In4GaN5 [No. 82], Si_N center (next to 4 In), 1 in 15 by SCAN+rVV10 (remark: doubtful: it includes the strain energy of another functional's geometry) → substitution energy E_sub 3.74 eV
Ti2VSi2Ge (010) [No. 65], 4.3 Å film by r2SCAN meta-GGA → average nearest-neighbor distance ⟨dNN⟩ 2.558 Å, z_max − z_min of the slab's atomic positions 2.166 Å, minimum distance between any two atoms 2.524 Å